Calculated properties

compound, case, functional, remark, activation energy for molecular desorption from the Arrhenius equation at 250 °C [eV], "log10[k_des,mol (s⁻¹)] at 150 °C", "log10[k_des,mol (s⁻¹)] at 250 °C"
a-SiO2 with a surface OH coverage of 4.1 per nm², "tricarbonyl(cycloheptatriene)molybdenum adsorbed on a full inhibitor layer of acetic acid (bound by AcOH + OH* → C2H3O2* + H2O; 3.4 per nm²), less one molecule per cell,, A = 1.45 nm² per cell", transition-state theory on rev-vdW-DF2//r²SCAN+rVV10, not checked against measurements; one patch of a glass that a learned potential made; the slab has a lower form; with estimated vibrations, 0.58, 11.0, 12.4